DFT results

With derived from G₀W₀@HSE06, we obtain for tetragonal rubidium peroxide [P42/mnm, no. 136] (start: HSE06) a G₀W₀ quasiparticle gap opening relative to HSE06 of 1.75 eV.
With derived from G₀W₀@HSE06, we obtain for BaBiF6 [P-1] a G₀W₀ quasiparticle gap opening relative to HSE06 of 1.97 eV.
With derived from G₀W₀@HSE06, we obtain for tetragonal Br2O2Rb4 [I4/mmm, no. 139] a G₀W₀ quasiparticle gap opening relative to HSE06 of 1.62 eV.
Calculations on tetragonal NaPZn [P4/nmm, no. 129] (start: HSE06) with derived from G₀W₀@HSE06 yield a G₀W₀ quasiparticle gap opening relative to HSE06 of 0.42 eV.
Calculations on K2VO(O2)2F [Pnma] (start: HSE06) with derived from G₀W₀@HSE06 yield a G₀W₀ quasiparticle gap opening relative to HSE06 of 2.12 eV.
With derived from G₀W₀@HSE06, we obtain for monoclinic Ba2BeH6 [C2, no. 5] (start: HSE06) a G₀W₀ quasiparticle gap opening relative to HSE06 of 1.43 eV.
Calculations on orthorhombic Ba4Cl5Sb [Immm, no. 71] with derived from G₀W₀@HSE06 yield a G₀W₀ quasiparticle gap opening relative to HSE06 of 0.94 eV.
Calculations on K4As2O7Br2 [C2] with derived from G₀W₀@HSE06 yield a G₀W₀ quasiparticle gap opening relative to HSE06 of 1.70 eV.
Calculations on tetragonal potassium tetrachloropalladate(II) [P4/mmm, no. 123] with derived from G₀W₀@HSE06 yield a G₀W₀ quasiparticle gap opening relative to HSE06 of 1.61 eV.
With derived from G₀W₀@HSE06, we obtain for trigonal Ba2H6Mg [P-3m1, no. 164] (start: HSE06) a G₀W₀ quasiparticle gap opening relative to HSE06 of 1.23 eV.
With derived from G₀W₀@HSE06, we obtain for trigonal As2SrZn2 [P-3m1, no. 164] (start: HSE06) a G₀W₀ quasiparticle gap opening relative to HSE06 of 0.36 eV.
Calculations on hexagonal potassium phosphide [P63/mmc, no. 194] (start: HSE06) with derived from G₀W₀@HSE06 yield a G₀W₀ quasiparticle gap opening relative to HSE06 of 0.42 eV.
With derived from G₀W₀@HSE06, we obtain for orthorhombic dicalcium silicide [Pnma, no. 62] (start: HSE06) a G₀W₀ quasiparticle gap opening relative to HSE06 of 0.25 eV.
Calculations on cubic Cl3HgK3 [Pm-3m, no. 221] with derived from G₀W₀@HSE06 yield a G₀W₀ quasiparticle gap opening relative to HSE06 of 2.24 eV.
Calculations on tetragonal K2Te2Zn [I4/mmm, no. 139] (start: HSE06) with derived from G₀W₀@HSE06 yield a G₀W₀ quasiparticle gap opening relative to HSE06 of 1.46 eV.